Computed values

AlClI2 on Al-terminated Ni2Al3(10-11) / rev-vdW-DF2 (remark: this method missed its lab check on binding energies) / adsorption free energy in the harmonic approximation at 200 °C and 10 Pa -1.51 eV / adsorption free energy in the harmonic approximation at 300 °C and 10 Pa -1.24 eV / adsorption free energy in the harmonic approximation at 400 °C and 10 Pa -0.98 eV
reaction CH3C(O)OOH(aq) + Si(OH)3(Si(GeH3)3)(aq) → CH3COOH(aq) + Si(OH)3(OSi(GeH3)3)(aq), purely implicit solvation in pure water, undissociated molecules at 1 M / r2SCAN-D4/SMD//B3LYP-D4 (remark: checked against only a few measurements) / Gibbs free energy change for the reaction at 25 °C -498.9 kJ mol⁻¹
wurtzite gallium(III) nitride (P63mc, No. 186), interstitial Al atom, net charge +1 e / DFT (r2SCAN) / on-site force constant of Al along the softest direction 18.6 eV/Å² / on-site IFC of Al (intermediate axis) 18.6 eV/Å² / largest eigenvalue of the on-site force-constant matrix of Al 23.9 eV/Å²
stibnite antimony(III) sulfide, substitutional Ga on the Sb site, Wyckoff position 4c, coordinated by 5 S at an average distance of 2.70 Å / hybrid DFT (HSE06) (remark: a charge may not be stable; a lower state may be missing) / transition level ε(0/2-) measured from the VBM 1.55 eV / transition level ε(0/2-) measured down from the CBM 0.29 eV
AuAl2 (Fm-3m), free-standing 0.85 nm thick (110) film, 4 atomic layers, 300 K, current along [1-10] / PBEsol on rescaled r2SCAN geometries (remark: not checked against measurements) / G_ball/W (ΔE_F = -0.2 eV) 9.36 G₀/nm / G_ball/W (ΔE_F = -0.1 eV) 8.24 G₀/nm / G_ball/W (ΔE_F = +0.1 eV) 7.97 G₀/nm / G_ball/W (ΔE_F = +0.2 eV) 7.60 G₀/nm
the aqueous cleavage of the Ga-As bond of Ga(OH)2(H2O)-AsH2 (a cluster model of GaAs) by HF, 6 further explicit waters, etchant at 1 mol/L, a path on which the metal first binds the new group / r2SCAN-D4/SMD//B3LYP-D4 (remark: this method missed its lab check; includes the metal's uptake of water; the metal may hold too few waters) / ΔG(separated reactants → reactant complex) at 25 °C -29.6 kJ mol⁻¹ / free energy of the Ga–F bond-forming transition state TS1 relative to the isolated reactants at 25 °C 1.7 kJ mol⁻¹ / relative Gibbs energy of intermediate 1 (bond intact, new group other than H2O on the metal center, 25 °C, separated reactants = 0) -36.4 kJ mol⁻¹ / relative Gibbs energy of TS2 (2 H transfers, 25 °C, separated reactants = 0) 29.3 kJ mol⁻¹ / ΔG of the second intermediate vs. separated reactants (bond intact, new ligand other than H2O on the metal, 25 °C) -6.9 kJ mol⁻¹ / relative free energy of the product complex (PC) at 25 °C, with the sum of the isolated reactants set to zero -28.8 kJ mol⁻¹
tantalum heminitride (P-31m, No. 162), C bound to the N vacancy, lowest-energy N site, C coordinated to 6 Ta / DFT (r2SCAN) (remark: not checked against measurements; the lowest interstitial has a host atom off its site, which may take a high barrier to reach; in the undisturbed crystal it would dissolve less, bind to vacancies more strongly and perhaps move faster) / E_b of interstitial C to the vacancy (no ZPE, E_b > 0 for attraction) 2.24 eV / E_b of interstitial C to the vacancy (with ZPE, E_b > 0 for attraction) 2.24 eV
polar Pca2₁ Hf0.5Zr0.5O2 with cation-site fractions of 3.12% Sr and 3.12% W, zero stress, one Hf15Zr15SrWO64 special quasirandom structure (SQS) / hybrid DFT (HSE06) (remark: not checked against measurements) / K_VRH 182 GPa / modulus of rigidity (Hill average) 103 GPa
Ga-for-Mo substitution in a freestanding 2H-phase MoSe2 monolayer / hybrid DFT (HSE06) (remark: a charge is only barely stable) / thermodynamically stable charge state with the Fermi level at mid-gap 0.00 e / largest stable q (signed) 1 e / lower end of the range of stable charges -2 e
third transition state in the aqueous cleavage of the Si-N bond of Si(NHSiH3)2(NH2)-NHSiH3 (a cluster model of silicon nitride) by H3PO4 with H3O⁺, 3 further explicit waters, etchant at 1 mol/L, its parts already together, associative path; at this point: Si-N breaks / ωB97M-V/SMD//B3LYP-D4 / Si–N(leaving group) Wiberg bond index 0.15 / IAO charge on the central Si atom 1.79 e / charge of the departing N atom in the intrinsic atomic orbital basis -0.98 e
reaction Ni(CH2CHCH2)(Cp)* → Ni(CH2CHCH)(Cp)* + H* on Ni-terminated δ-Ni2Si(100) (axes b < a < c) precovered with 2.9 N(CH3)2 per nm², 1.05 nm² surface supercell / rev-vdW-DF2 (remark: this method missed its lab check on clean surfaces' barriers; the surface itself rearranges; the layer rearranges into a higher form than its reference, and a lower one may exist; it binds differently on the clean surface) / TS energy shift, covered minus clean surface, gas-referenced 2.17 eV
a-In–Ga–Zn–O with cation ratio In:Ga:Zn = 2:1:2, O atom (neighbours Ga at 1.88 Å (which has 5 O), Zn at 2.04 Å (4 O), In at 2.18 Å (4 O), In at 2.25 Å (6 O); 2.43 Å from the defect) at an O vacancy (charge +2; the missing O was bonded to 2 In and 1 Zn; nearest metals In at 1.7 Å, In at 2.4 Å, Zn at 2.8 Å, Ga at 3.1 Å and Zn at 3.5 Å), spectral broadening 1 eV, measured ZnO peak used as the energy calibration standard / r2SCAN with half a core hole (remark: such values missed their lab check; a learned potential made the glass) / O K-edge absorption threshold (taken at a cross-section of 0.25 Mb) 532.04 eV / E_centroid (O K-edge XAS, 528–548 eV) 538.56 eV / E_peak (O K-edge XAS, peak 1 of 2) 534.4 eV / O K-edge NEXAFS peak energy (2nd peak out of 2) 537.6 eV
pristine Ru(0001), band of the symmetric Ru-N stretch of N bonded to two C and two Ru (mixed with the Ru-C stretch of CH2 bonded to N and Ru; one mode per cell) at the reacting site after the step NMe2* → MeN=CH2* + H* (earlier: NMe2 is adsorbed alone), 1.0 nm² supercell / DFT-PBEsol (remark: such values missed their lab check in r2SCAN+rVV10; the product may have lower forms) / vibrational frequency in the harmonic approximation 443 cm⁻¹
InAlP2 (P-4m2, No. 115), substitutional Pb on the In site / r2SCAN with HSE06 band edges (remark: this method missed its lab check) / upper limit of the stable charge-state range 1 e / lowest stable net charge -1 e
amorphous indium zinc oxide with an atomic In:Zn ratio of 1:2, O atom (bonded to 2 In and 2 Zn; 3.65 Å from the defect) at interstitial H (charge -1; as a hydroxyl; nearest metals Zn at 2.4 Å, Zn at 2.5 Å, In at 2.9 Å, Zn at 3.0 Å and In at 3.1 Å) / DFT (r2SCAN) (remark: such values missed their lab check; a learned potential made the glass; it may ionize in a larger cell; metals trap two of the electrons, and in HSE06 such forms are almost never as stable as charge +1; includes a lasting rearrangement of the glass) / ¹⁷O quadrupole coupling C_Q (eQV_zz/h) -4.10 MHz / quadrupolar asymmetry parameter η_Q 0.60
SiO2 on Si(001) (model 2), O atom (bonded to 2 Si at 1.62 to 1.64 Å with an angle of 133°; 2.6 Å from the defect's centre; 1.5 Å into the amorphous SiO2 from the interface) at interstitial H (charge 0; spin moment 1 μB; 0.1 Å into the Si from the interface) in a stack / r2SCAN ΔSCF on HSE06 geometries (remark: atoms' shifts narrowly missed their lab check; one small model of the interface; the mean of any spin-split line) / O 1s chemical shift relative to the same atom in the absence of the defect 0.16 eV